Simulation summary

compound, symmetry, case, method, remark, energy of CO2's fragments side by side in RPBE [eV]
Mn4Pd9In3(102), I4/mmm, -, RPBE, "on (102), C next to Pd, O to Mn and Pd", 0.43
Ba2Pd6Si(10-11), R-3m, -, RPBE, "on (10−11), C next to Pd, O to Ba and Pd", 0.28
BaPdPtIn2(112), P4/nmm, -, RPBE, "on (112), C next to Ba and Pd, O to Ba, In and Pd", 0.28
CaNi35Zn22Ge6(001), Cmmm, -, RPBE, "on the CaNi4Zn2Ge side of (001), C next to Ni, O to Ca, Ni and Zn", -0.76
LaPd6Sn, P4/mmm, (114) surface, RPBE, "on (114), nearest to La and Pd", 0.10
Eu2Pd6Si, R-3m, (10-11) surface, RPBE, "on (10−11), next to Eu and Pd", 0.42